DFT results

K2CdF2Br2 in P4/mmm by SevenNet-l3i5+D3(BJ) (machine-learned potential) → lowest optical phonon at the zone centre (negative if imaginary) 46.66 cm⁻¹
trigonal ScIn2BN4 in P3m1 by PET-MAD-S 1.6 (machine-learned potential) (remark: without LO-TO splitting) → top optical phonon 1177 cm⁻¹
orthorhombic Sr2ZrGeO6 in Pmm2 by GGA-PBE → calculated band gap 1.87 eV
Sc2InPAs2 in P-6m2 by GGA-PBEsol → volume 26.3 Å³ per atom
monoclinic RuPtCu2Al8 in C2, (001)-plane biaxial strain: +0.5% by SevenNet-l3i5 (machine-learned potential) → energy relative to the unstrained cell 0.251 meV/atom, mean in-plane stress, positive in tension 0.509 GPa
hexagonal SbTaSe4 in P-6m2, (0001)-plane biaxial strain: -3% by PBE+D3(BJ) → strain normal to the (0001) plane 1.191 %
trigonal Li2ZrN2 in P-3m1 by GGA-PBE → volume 10.2 Å³ per atom
cubic Cs2LiInBr6 in Fm-3m, at p = 1.5 GPa by PET-OMat-S (machine-learned potential) → volume 31.8 Å³ per atom